r²SCAN+rVV10 gives layered hexagonal (held flat) ZnO with Be on 25% of the cation sites (clamped to the wurtzite phase's (0001) plane at +3% biaxial strain, one quasi-random Zn36Be12O48 cell) (remark: not checked against measurements) a unit-cell dimension a of 3.181 Å and a c-axis length of 4.703 Å.
HSE06 on r²SCAN geometries gives a Ga atom (bonded to 5 O; 3.59 Å from the defect) at interstitial H (charge +1; as a hydroxyl; nearest metals Ga at 2.3 Å, Ga at 2.6 Å, In at 2.8 Å, Zn at 2.9 Å and In at 3.0 Å) in amorphous InGaZnO4 quenched at 3 K/ps (remark: such values missed their lab check; a learned potential made the glass; includes a lasting rearrangement of the glass) a C_Q(⁷¹Ga) of -2.4 MHz.